Formula, Symmetry, Functional, Remark, Result
La3MgO, Pm-3m, vdW-DF2, without LO-TO splitting, maximum zone-center phonon frequency (no LO-TO splitting) 295 cm-1
Ga6MgZr, P4/mmm, r²SCAN+D3(BJ), -, atomic volume 16.8 Å³ per atom